Computed values

[r²SCAN] Sb replacing Si at the (101) twin boundary in NiSi with the MnP structure, substituting on the most compressed Si site, one solute atom per 1.01 nm² (remark: not checked against measurements): segregation energy from substitutional solution in the NiSi bulk (negative when the solute is bound) = 0.12 eV